First-principles data

Compound  Theory  Remark  Allen–Feldman thermal conductivity κ_AF at room temperature [W/m-K]  Thermal diffusivity (300 K) [mm²/s]
amorphous Si77Ti23 oxide  r2SCAN+rVV10  a learned potential made the glass; this method failed its lab check; its conductivities tend to be low  0.870  0.497